Calculations on the (21$\bar{3}$0) facet of CoPt$_2$Sn$_3$ (space group P6$_3$/mmc, #194) with r2SCAN meta-GGA yield a work function Φ of 4.59 eV.

With HSE06 hybrid DFT, we obtain for Pb$_5$O$_8$ (space group R$\bar{3}$m, #166) a theoretical energy gap of 2.75 eV.

Calculations on Ba$_2$Be$_2$Al$_2$O$_7$ (space group P312, #149) with r2SCAN meta-GGA yield a density of 4.05 g/cm3, an energy above the convex hull of competing phases of 15 meV/atom and a cohesive energy (E$_{coh}$) of 6.12 eV per atom.

With r2SCAN+rVV10, we obtain for the (101) facet of CdSiP$_2$ (space group P4$_1$2$_1$2, #92) (remark: may be polar) a surface formation energy of 0.83 J m-2.

With r2SCAN+rVV10, we obtain for the (211) facet of Cu$_3$AuI$_4$ (space group P$\bar{4}$3m, #215) (remark: perhaps lowered by a distortion) a surface formation energy of 0.20 J m-2.

Calculations on Ho$_3$Cu$_3$AlSi$_2$ (space group Pnma, #62) with r2SCAN meta-GGA yield a V/N of 17.9 Å³ per atom.

With r2SCAN+D4, we obtain for the (100) facet of NdTe$_3$ (space group P2$_1$/m, #11) a work function Φ of 4.39 eV.

Calculations on Zr$_3$Si$_2$AsSe$_3$ (space group Pmmn, #59) with r2SCAN meta-GGA yield a net spin moment of 0.00 μ_B/atom.

Calculations on Na$_2$NbI$_6$ (space group R$\bar{3}$, #148) with r2SCAN+rVV10 (remark: the magnetic order is undecided) yield a net spin moment of 0.11 μ_B/atom.

With r2SCAN meta-GGA, we obtain for AgCd$_2$AlS$_4$ (space group P$\bar{6}$m2, #187) a V/N of 22.3 Å³ per atom.

With r2SCAN meta-GGA, we obtain for Cr$_4$BeB$_4$ (space group C2/m, #12) an enthalpy of formation of -0.37 eV per atom.

Calculations on Zr$_2$Ru$_9$AlC$_3$ (space group Pmmm, #47) with r2SCAN meta-GGA yield a V/N of 13.2 Å³ per atom.